DFT results

When Ga2MgTe2S2 [R-3m] is calculated with r²SCAN+rVV10, the bulk modulus B is 33 GPa. When Ta2Sr3O7 [I4/mmm] is calculated with DFT (r2SCAN), the bulk modulus B is 164 GPa. When CaFe2O4-type Gd2BaO4 is calculated with DFT (r2SCAN), the bulk modulus B is 117 GPa. When Nb14TaHf [Cmmm] is calculated with DFT (r2SCAN), the bulk modulus B is 170 GPa. We ran DFT (r2SCAN) on BeMgSi2P4 [I-4] and found that its bulk modulus B is 88 GPa. We ran r²SCAN+U on Mn10LiO20 [C2/c] and found that its bulk modulus B is 115 GPa. When Bi4SnPo7 [P-3m1] is calculated with r²SCAN+rVV10, the bulk modulus B is 37 GPa. When ZnV3 [Cmmm] is calculated with DFT (PBEsol), the bulk modulus B is 174 GPa. We ran r²SCAN+rVV10 on CdCu2GeTeSe3 [Cm] and found that its bulk modulus B is 63 GPa. We ran DFT (r2SCAN) on Ti6SiN4 [Cmcm] and found that its bulk modulus B is 222 GPa. When NaAlTiO4 [Pmc21] is calculated with DFT (r2SCAN), the bulk modulus B is 170 GPa. When CuPdS2 [P42/mmc] is calculated with DFT (r2SCAN), the bulk modulus B is 95 GPa. We ran r²SCAN+rVV10 on TeSe2 [C2] and found that its bulk modulus B is 22 GPa. We ran DFT (r2SCAN) on Ga6Fe6Zr [Immm] and found that its bulk modulus B is 135 GPa. When AlMg3 [I4/mmm] (nonmagnetic calculation) is calculated with DFT (r2SCAN), the bulk modulus B is 49 GPa. When TcSr2O4 [I4/mmm] is calculated with DFT (r2SCAN), the bulk modulus B is 142 GPa. When Al2CuAsSe2 [I-4m2] is calculated with r²SCAN+rVV10, the bulk modulus B is 76 GPa. When RhNiNb6 [Pm-3] is calculated with DFT (r2SCAN), the bulk modulus B is 203 GPa. When Zn2CdO3 [Imm2] is calculated with r²SCAN+rVV10, the bulk modulus B is 138 GPa. When paraelectric barium aluminate is calculated with r²SCAN+rVV10, the bulk modulus B is 97 GPa. We ran DFT (r2SCAN) on cesium hexachlorotechnetate (Cs2TcCl6) [Fm-3m] and found that its bulk modulus B is 12 GPa. When InMoHf2 [Fm-3m] is calculated with DFT (r2SCAN), the bulk modulus B is 145 GPa. We ran r²SCAN+rVV10 on SbSiSe [C2/m] and found that its bulk modulus B is 23 GPa. We ran DFT (r2SCAN) on Be2MgP2 [P-3m1] and found that its bulk modulus B is 94 GPa. We ran DFT (r2SCAN) on Hf3GaN2 [R3m] and found that its bulk modulus B is 191 GPa. We ran DFT (r2SCAN) on SrRbI3 [Cmcm] and found that its bulk modulus B is 14 GPa. When Sb3AsTe3 [R3m] is calculated with DFT (r2SCAN), the bulk modulus B is 28 GPa. We ran DFT (r2SCAN) on Ti3Os [Fm-3m] and found that its bulk modulus B is 179 GPa. We ran DFT (r2SCAN) on Au8Sc [I4/mmm] and found that its bulk modulus B is 142 GPa. When AgCdF3 [R3c] is calculated with DFT (r2SCAN), the bulk modulus B is 63 GPa. When Mn2K3O8 [R-3m] is calculated with r²SCAN+U, the bulk modulus B is 33 GPa. We ran DFT (r2SCAN) on Ir2Ba3O9 [R-3c] and found that its bulk modulus B is 79 GPa.